First-principles data

NiLaBN (100) surface in P4/nmm, 5.6 Å thick by DFT (r2SCAN) (remark: doubtful: it includes the strain energy of another functional's geometry) → surface energy 1.70 J/m2